{"formula": "MoWTi₂S₂Se₆", "sg": "No. 25", "case": "-2% biaxial strain in the (010) plane", "xc": "rVV10", "remark": "without LO-TO splitting", "ω_max(Γ) [1/cm]": 368}
{"formula": "PbSn₂GeSe₂Te₂", "sg": "No. 6", "xc": "rVV10", "CBM effective mass [m₀]": 0.31}
{"formula": "ordered MgTe₀.₂₅Se₀.₇₅", "sg": "No. 221", "case": "+2% biaxial strain in the (111) plane", "xc": "PBEsol+D3(BJ)-ATM", "strain energy [meV per atom]": 6.599, "mean in-plane stress σ_∥ (positive = tensile) [GPa]": 2.448}
{"formula": "NiPtNb₂", "sg": "No. 65", "xc": "GGA-PBEsol", "DOS within ~0.4 eV of E_F [states/eV per atom]": 0.713}